Calculated properties

* tetragonal NbWO4 (P-421m, No. 113): DFT (PBE) (remark: doubtful: it includes the strain energy of another functional's geometry) formation energy per atom -2.22 eV atom⁻¹